DFT results

reaction Ru(C6H6)(chd)* → Ru(cyclo[CCHCHCHCHCH])(chd)* + H* on Ru(0001) precovered with 7.5 NH per nm², 1.59 nm² cell, chd: 1,3-cyclohexadiene / r2SCAN+rVV10//rev-vdW-DF2 (remark: the same calculation in rev-vdW-DF2 missed its lab check on clean surfaces' barriers) / activation barrier from the adsorbed reactant: 0.92 eV / energy of the transition state relative to the gas-phase reactant: -0.18 eV